Calculated properties

monoclinic AlBNP(010) surface (Cm), 6.1-Å-thick slab by PBE → electron affinity 3.71 eV
wurtzite AlN (P63mc), (11-20) surface, 4.7 Å film by PBE → electron affinity 3.23 eV; vs measured: AlN (P63mc): electron affinity = 1.9 eV
trigonal Al2PAs(11-20) surface (P3m1), 11.9-Å-thick slab by r2SCAN → electron affinity 3.80 eV
AlAs, (10-10) film, about 14 Å thick by LDA → electron affinity 3.99 eV
HfSSe (P21/m), sheet, 2 layers by rSCAN → electron affinity 5.08 eV
WSe2, 2D form by PBEsol → electron affinity 3.46 eV
Pb3SSe2 (Immm), (001) surface, 13.0 Å film by r2SCAN → electron affinity 3.65 eV
Ga2InTe3, 2D form by PBE → electron affinity 3.82 eV
orthorhombic GeSiO4(100) surface (Cmmm), 6.1-Å-thick slab by HSE06@PBE → electron affinity 4.34 eV
orthorhombic MoWS4 (Pmmn), 2D form, 1-layer slab by HSE06@PBE → electron affinity 3.62 eV
orthorhombic AlGa2As3(110) surface (Cmc21), 11.8-Å-thick slab by PBEsol → electron affinity 3.91 eV
GaAlAs2, (11-20) film, about 8 Å thick ({110} on the underlying cubic axes), with Sb for the outermost As by LDA → electron affinity 4.33 eV
GaSb, slab model of the (10-10) surface, ~11 Å thick, outermost Sb replaced by As by PBEsol+D3(BJ) → electron affinity 4.11 eV
BiSb3Se3Te3, sheet by PBEsol (remark: doubtful) → electron affinity 4.39 eV
tetragonal SnPbO2 (I-4m2), 2D form, 1-layer slab by vdW-DF2 → electron affinity 2.18 eV
AlBN2 (P3m1), (11-20) surface, 5.7 Å film by vdW-DF → electron affinity 2.82 eV